Simulation summary

* AgInAsCl (I212121), +2% biaxial strain in the (001) plane: PET-OMat-S (machine-learned potential) ΔE vs. the undeformed cell 3.285 meV atom⁻¹, average in-plane normal stress (+ tensile, − compressive) 0.897 GPa
* ordered Mg$_{0.25}$Zn$_{0.75}$O (Cm, no. 8), ε_[001] = +2%, uniaxial: SevenNet-0 (machine-learned potential) ΔE vs. the undeformed cell 1.748 meV atom⁻¹, uniaxial stress (tension positive) 2.306 GPa
* TiMoN2O2 (C2/m), -1% biaxial strain in the (010) plane: PBEsol ΔE vs. the undeformed cell 3.080 meV atom⁻¹, average in-plane normal stress (+ tensile, − compressive) -3.789 GPa
* KO$_3$Cl (Pnma, no. 62), +4.5% shear, axes [001] and [100]: r²SCAN ΔE vs. the undeformed cell 0.834 meV atom⁻¹, shearing stress 0.352 GPa
* PtNiGeSi (Pm, no. 6), biaxially strained by +2% in the (100) plane, cell otherwise fixed: PBEsol (remark: doubtful) ΔE vs. the undeformed cell 12.17 meV atom⁻¹
* Mn3AgN (P-4m2), +2% biaxial strain in the (001) plane: PET-OMat-S (machine-learned potential) (remark: doubtful) ΔE vs. the undeformed cell 5.563 meV atom⁻¹, average in-plane normal stress (+ tensile, − compressive) 3.701 GPa
* ScLuAl$_2$O$_6$ (P$\bar{3}$m1, no. 164), +0.75% shear, axes [0001] and [1$\bar{1}$00]: PBE ΔE vs. the undeformed cell 0.258 meV atom⁻¹, shearing stress 1.014 GPa
* TaNbO$_5$ (Pm, no. 6), biaxially strained by +2.4% in the (010) plane, cell otherwise fixed: SevenNet-0+D3(BJ) (machine-learned potential) ΔE vs. the undeformed cell 21.80 meV atom⁻¹, average in-plane normal stress (+ tensile, − compressive) 8.969 GPa
* L12 Fe3Ga (Pm-3m), +1.5% uniaxial strain along [001]: PET-OMat-S (machine-learned potential) ΔE vs. the undeformed cell 0.593 meV atom⁻¹, uniaxial stress (tension positive) 1.036 GPa
* ZrSn$_2$S$_6$, 2D form, -1% in-plane biaxial strain: PET-MAD-S 1.6+D3(BJ) (machine-learned potential) ΔE vs. the undeformed cell 2.242 meV atom⁻¹, avg. in-plane σ$_{2D}$ (tension > 0) -0.937 N/m
* Sn3SiGe4 (P3m1), -3.6% biaxial strain in the (11-20) plane, other dimensions held: GFN1-xTB (tight binding) ΔE vs. the undeformed cell 33.45 meV atom⁻¹, average in-plane normal stress (+ tensile, − compressive) -5.123 GPa
* SrHf5 (P2/m), +1.5% uniaxial strain along [010]: PET-OMAD-S (machine-learned potential) ΔE vs. the undeformed cell 1.505 meV atom⁻¹, uniaxial stress (tension positive) 1.349 GPa
* ZnGeN2 (R3m), +1.6% biaxial strain in the (0001) plane, other dimensions held: PBE ΔE vs. the undeformed cell 6.664 meV atom⁻¹, average in-plane normal stress (+ tensile, − compressive) 5.295 GPa
* La$_2$YLuO$_6$ (P3m1, no. 156), -0.75% (0001) biaxial strain: PBE ΔE vs. the undeformed cell 1.399 meV atom⁻¹, average in-plane normal stress (+ tensile, − compressive) -1.962 GPa
* ordered In$_{0.5}$Ga$_{0.5}$Sb (P3m1, no. 156), ε_[11$\bar{2}$0] = +2%, uniaxial: PBEsol ΔE vs. the undeformed cell 2.418 meV atom⁻¹, uniaxial stress (tension positive) 1.232 GPa
* HfPtSe4 (P2/m), +1.5% biaxial strain in the (100) plane: PET-OMat-S+D3(BJ) (machine-learned potential) ΔE vs. the undeformed cell 3.412 meV atom⁻¹, average in-plane normal stress (+ tensile, − compressive) 1.597 GPa
* ordered Sn$_{0.75}$Ge$_{0.25}$Te (R3m, no. 160), -1.2% (10$\bar{1}$0) biaxial strain: PET-OMat-S (machine-learned potential) ΔE vs. the undeformed cell 1.238 meV atom⁻¹, average in-plane normal stress (+ tensile, − compressive) -0.540 GPa
* SnGeSi$_2$O$_8$ (P2/m, no. 10), biaxially strained by +2.4% in the (001) plane, cell otherwise fixed: rigid-ion Morse (force field) ΔE vs. the undeformed cell 20.74 meV atom⁻¹, average in-plane normal stress (+ tensile, − compressive) 13.87 GPa
* WGeSi (Cmcm, no. 63), +2% (010) biaxial strain: r²SCAN ΔE vs. the undeformed cell 16.07 meV atom⁻¹, average in-plane normal stress (+ tensile, − compressive) 8.890 GPa
* ZnTiIr$_2$ (Fm$\bar{3}$m, no. 225), -2.4% (111) biaxial strain: LDA ΔE vs. the undeformed cell 27.29 meV atom⁻¹, average in-plane normal stress (+ tensile, − compressive) -13.40 GPa
* gamma-GeTe (Pnma), +4.5% shear strain between [001] and [010]: LDA (remark: doubtful) ΔE vs. the undeformed cell 13.09 meV atom⁻¹, shearing stress 3.309 GPa
* Cu$_2$CdSnO$_4$ (C2/m, no. 12), -1% (001) biaxial strain: PBEsol ΔE vs. the undeformed cell 2.218 meV atom⁻¹, average in-plane normal stress (+ tensile, − compressive) -2.274 GPa
* FeCrSi$_2$ (P2$_1$, no. 4), ε_[100] = +3%, uniaxial: SevenNet-l3i5 (machine-learned potential) ΔE vs. the undeformed cell 5.236 meV atom⁻¹, uniaxial stress (tension positive) 4.768 GPa
* In$_4$Ga$_3$AlN$_8$ (P3m1, no. 156), -1.5% (11$\bar{2}$0) biaxial strain: GFN1-xTB (tight binding) ΔE vs. the undeformed cell 3.348 meV atom⁻¹, average in-plane normal stress (+ tensile, − compressive) -2.412 GPa